NaYAg3Sc3Se8 in R-3m | r2SCAN | density ρ: 5.50 g/cm3 | ΔE vs. competing phases: 40 meV atom⁻¹ | atomization energy per atom: 4.30 eV/atom
Cs4HgGa12Sb6P4 in I-42m | r2SCAN | lattice thermal conductivity κa at room temperature from r2SCAN BTE calculations: 1.75 W/(m K) | b-axis lattice thermal conductivity at room temperature from the Boltzmann transport equation with r2SCAN: 1.75 W/(m K) | phonon thermal conductivity along the c axis at room temperature from r2SCAN Boltzmann transport calculations: 1.73 W/(m K) | phonon mean free path at 50% cumulative lattice thermal conductivity at room temperature (BTE, r2SCAN): 91.8 nm | directionally averaged lattice thermal conductivity κl at room temperature for a monoisotopic composition (Peierls–Boltzmann equation, r2SCAN): 1.75 W/(m K) | four-phonon scattering rate of heat-carrying phonons normalized to their total rate at room temperature (Boltzmann equation, r2SCAN functional): 9.5 %
FeAlN2 in P-4m2, tetragonal | HSE06 | directionally averaged coefficient of linear thermal expansion at room temperature from HSE06 within the full quasiharmonic approximation: 3.1 ×10⁻⁶ K⁻¹ | fraction of the positive contribution to thermal expansion canceled by modes with negative Grüneisen parameters at room temperature (HSE06): 5 %
Na5Sc3Se4 in P-3m1, trigonal | r2SCAN | G: 10 GPa | Young modulus: 25 GPa
Cs3AgZnGaSb3 in P-6, hexagonal | HSE06+D3 | E_form: -0.41 eV/atom
Ag4Pd4Au2Po4Te7 in C2/m | r2SCAN+rVV10 | density ρ: 9.71 g/cm3 | ΔE vs. competing phases: 97 meV atom⁻¹ | atomization energy per atom: 3.23 eV/atom | N(EF): 0.55 per eV per atom
NaInTe2 in I-42d | r2SCAN+rVV10 with the gap of HSE06, with independent particles | 248 nm k value of the film: 1.63 | optical constant n of the film at a wavelength of 248 nm: 2.66
SrSb4Te6I2 in C2221, orthorhombic | r2SCAN | net magnetization: 0.00 Bohr magnetons per atom
AlNbO3 in P-6m2, hexagonal | r2SCAN | volume per atom: 10.2 Å^3/atom
AgHgAsF6 in P3, no spin | r2SCAN+rVV10 | E_form: -1.85 eV/atom
BePo in P63mc | HSE06 | calculated bandgap energy: 2.39 eV
Ta2VO6 in P42/mnm, double counting: following, bands: r2scan, kelvin: 600, wavelength: 633 | r2SCAN+DMFT at 600 K with no U on the anions | paramagnetic band gap in the DMFT optical calculation: 2.0 eV | DMFT reflectance at 633 nm: 18 % | absorption coefficient at a wavelength of 633 nm from dynamical mean-field theory: 0.0 per μm | photon energy at α = 5 × 10⁴ cm⁻¹ for an insulator in DMFT: 2.3 eV | DMFT solar absorptance of a 200 nm film: 24 %
Ta3Sb in Pm-3n, cubic, (110)-oriented surface | PBEsol | workfunction: 4.30 eV
Ga4Al5BiSb6As2 in P1, triclinic | r2SCAN | calculated Eg^dir: 1.12 eV | calculated band-gap energy (incl. SOC): 0.90 eV
Sn3As4 in P-43m, cubic, temperature: 900, bands: hse06, carriers: holes, doping: 19 | strained cells' levels (r2SCAN, without spin-orbit coupling) | hole deformation potential: 1.4 eV
Li17Mg5Pd7Ge7Te4 in R3m, rhombohedral | r2SCAN+rVV10 | E_form: -0.69 eV/atom
alpha-BiNbO4 | r2SCANh | E_form: -2.30 eV/atom
PbGa4Ge3Sb4O24 in Pmm2, orthorhombic | r2SCAN | G: 110 GPa | Young modulus: 281 GPa
CdSb2I2 in R-3m | vdW-DF-cx | E_form: -0.28 eV/atom
Ba2SrCa2Ge2N6 in C2/c, monoclinic | r2SCANh | calculated Eg^dir: 2.84 eV | density ρ: 4.91 g/cm3 | ΔE vs. competing phases: -11 meV atom⁻¹
Y5Ga2Pb13 in I4/m, tetragonal, nonmagnetic calculation | r2SCAN | density ρ: 9.89 g/cm3 | atomization energy per atom: 3.52 eV/atom | N(EF): 0.569 per eV per atom
Co4Pt5 in I4/mmm, tetragonal | phonons alone in PBEsol, with the spins held in order, at 300 K | phonon-limited electron mean free path at room temperature: 23.9 nm | ρph(300 K): 6.77 μΩ·cm
Zn2BeO3 in Cmc21 | r2SCAN | net magnetization: 0.00 Bohr magnetons per atom
YAlTeO6 in P-31c, trigonal | HSE06 | calculated bandgap energy: 5.71 eV
Zn3BeS4 in I-42m, tetragonal | HSE06 | calculated Eg^dir: 4.01 eV
WSi12As6 in P-1, triclinic, (001)-oriented surface | r2SCAN | workfunction: 5.19 eV
Ge5Te4I in I4/mmm, tetragonal | r2SCAN+rVV10, from the Fermi surface | direction-averaged plasma frequency: 3.78 eV
Ag2PtO3 in Cm, temperature: 300 | Boltzmann equation in PET-MAD, on a structure that the potential relaxed and DFT didn't | off-diagonal share of the lattice thermal conductivity at room temperature in an MLIP-based BTE calculation: 8.96 % | relative weight of the four-phonon channel in the scattering of phonons that carry heat, from MLIP-based Boltzmann transport at room temperature: 13.7 % | phonon mean free path at 50% cumulative lattice thermal conductivity at room temperature (BTE, machine-learning potential): 5.9 nm | a-axis lattice thermal conductivity at room temperature (BTE, machine-learned potential): 1.98 W/(m K) | b-axis lattice thermal conductivity at room temperature (machine-learned interatomic potential, phonon BTE): 1.72 W/(m K) | c-axis lattice thermal conductivity at room temperature from the Boltzmann transport equation with a machine-learned potential: 2.55 W/(m K)
La2Mg in I4/mmm, tetragonal, (110)-oriented surface | r2SCAN | workfunction: 3.08 eV
YMnAsO6 in P312 | r2SCAN | volume per atom: 11.2 Å^3/atom
AlNb2O6 in P42/mnm, tetragonal | r2SCAN | calculated Kane energy at the minimum direct band gap: 0.07 eV
Ba4Bi2Te in I-42d, tetragonal | r2SCAN+rVV10 | net magnetization: 0.00 Bohr magnetons per atom